Computed values

At the DFT-HSE06 level, the (110) Nb₅Mo₃ surface (space group P4/mmm, no. 123) (film 9.1 angstroms in thickness) shows an average DOS within approximately ±0.2 eV of the Fermi level of 0.633 states/eV per atom. At the HSE06+D3 level, a neutral Cd-on-Sn antisite (site 2 of 2) in MgCd3Sn2O6 (space group Pm) (24-atom cell) shows a calculated largest Eg near the Fermi energy of 1.371 eV and a calculated HOMO-LUMO gap of 1.371 eV. According to r²SCAN+D3(BJ)-ATM, Ba₆SSe₅ (space group C2/m, no. 12) has a calculated largest Eg near the Fermi energy of 2.403 eV and a calculated HOMO-LUMO gap of 2.403 eV. At the DFT-r2SCAN level, a Re atom occupying a Cu lattice site (ReCu) in B2 PdCu (1 out of 16) shows a lattice parameter along the a axis of 2.987 Å, a mean dopant–neighbour distance over the 8 closest atoms of 2.590 Å and a per-atom volume change ΔV/V0 of 0.734 %.